harmonic transition-state theory on rev-vdW-DF2 predicts that CHCNCH* dissociation into CHNC* and CH* on Ir(111) (remark: this method missed its lab check on barriers) has a decadic logarithm of the forward rate coefficient in s⁻¹ at 200 °C of 1.1, a decadic logarithm of the forward rate coefficient in s⁻¹ at 300 °C of 3.2, a decadic logarithm of the forward rate coefficient in s⁻¹ at 400 °C of 4.7 and a log10 of the reverse rate constant in s⁻¹ at 300 °C, per site at unit coverages of 2.7.
harmonic transition-state theory on RPBE//rev-vdW-DF2 gives the reaction of adsorbed cyclo[CCHCH2CH(O)CHCH] with adsorbed O to adsorbed cyclo[CCHCHCH(O)CHCH] and OH on Ru(10-15) a log10 of the forward rate coefficient in s⁻¹ per surface site at 200 °C, for unit coverages of the reactants of -3.7, a log10 of the forward rate coefficient in s⁻¹ per surface site at 300 °C, for unit coverages of the reactants of -0.7, a log10 of the forward rate coefficient in s⁻¹ per surface site at 400 °C, for unit coverages of the reactants of 1.4 and a log10 of the reverse rate constant in s⁻¹ at 300 °C, per site at unit coverages of -3.3.
harmonic transition-state theory on r²SCAN+rVV10//rev-vdW-DF2 gives the reaction cyclo[CH(O)CHCHCHCH]* → (Cp)* + O* on Mo(110) (remark: the same calculation in rev-vdW-DF2 missed its lab check on barriers) a decadic logarithm of the forward rate coefficient in s⁻¹ at 200 °C of 11.1, a decadic logarithm of the forward rate coefficient in s⁻¹ at 300 °C of 11.5, a decadic logarithm of the forward rate coefficient in s⁻¹ at 400 °C of 11.8 and a log10 of the reverse rate constant in s⁻¹ at 300 °C, per site at unit coverages of -4.4.
harmonic transition-state theory on r²SCAN+rVV10//rev-vdW-DF2 gives the reaction CHCHO* + O* → CHCO* + OH* on the Rh(211) surface (remark: the same calculation in rev-vdW-DF2 missed its lab check on barriers; the slab's lower magnetic state isn't used) a log10 of the forward rate coefficient in s⁻¹ per surface site at 200 °C, for unit coverages of the reactants of -0.9, a log10 of the forward rate coefficient in s⁻¹ per surface site at 300 °C, for unit coverages of the reactants of 1.5, a log10 of the forward rate coefficient in s⁻¹ per surface site at 400 °C, for unit coverages of the reactants of 3.2 and a log10 of the reverse rate constant in s⁻¹ at 300 °C, per site at unit coverages of -7.1.